Simulation summary

Within DFT (r2SCAN), chalcopyrite CdGeP2 is found to have a theoretical Kane energy of the transition across the least direct gap of 4.36 eV and a theoretical height of the onset of absorption above the band gap of 0.24 eV.
Within r2SCAN+rVV10, AlSnO3 [P-31m] is found to have a theoretical Kane energy of the transition across the least direct gap of 3.47 eV.
Mg2FeH6 [Fm-3m] was studied in DFT (r2SCAN), where its theoretical Kane energy of the transition across the least direct gap equals 0.00 eV and its theoretical height of the onset of absorption above the band gap equals 0.99 eV.
Within DFT (r2SCAN), ilmenite-type CdTiO3 is found to have a theoretical Kane energy of the transition across the least direct gap of 0.14 eV.
Within r2SCAN+rVV10, KReP2 [P63/mmc] is found to have a theoretical Kane energy of the transition across the least direct gap of 1.95 eV.
Within DFT (r2SCAN), LiMoO2(AsO4) [Pna21] is found to have a theoretical Kane energy of the transition across the least direct gap of 0.04 eV.
KSbO2 [C2/c] (gap: HSE06, wavelength: 589, thickness: 500) was studied in DFT (r2SCAN), where its theoretical Kane energy of the transition across the least direct gap equals 0.00 eV.
Li2Ge3ON4 [Cm] was studied in r2SCAN+rVV10, where its theoretical Kane energy of the transition across the least direct gap equals 0.96 eV.
SnF3 [Fm-3m] was studied in r2SCAN+rVV10, where its theoretical Kane energy of the transition across the least direct gap equals 3.81 eV.
Within DFT (r2SCAN), Cu2MoTe4 [I-42m] (gap: HSE06, wavelength: 589, thickness: 500) is found to have a theoretical Kane energy of the transition across the least direct gap of 0.00 eV.
Within DFT (r2SCAN), orthorhombic SiP2 [Pnma] is found to have a theoretical Kane energy of the transition across the least direct gap of 0.07 eV.
PTeCl9 [Ima2] was studied in r2SCAN+D4, where its theoretical Kane energy of the transition across the least direct gap equals 0.00 eV.
Within DFT (r2SCAN), CdGaAsS [R3m] is found to have a theoretical Kane energy of the transition across the least direct gap of 9.90 eV.
Within r2SCAN+rVV10, Sn3I8Cl12 [C2] is found to have a theoretical Kane energy of the transition across the least direct gap of 0.00 eV.
Li2B2S5 [Cmcm] was studied in r2SCAN+rVV10, where its theoretical Kane energy of the transition across the least direct gap equals 0.00 eV.
Rb2Te [P63/mmc] was studied in DFT (r2SCAN), where its theoretical Kane energy of the transition across the least direct gap equals 1.25 eV.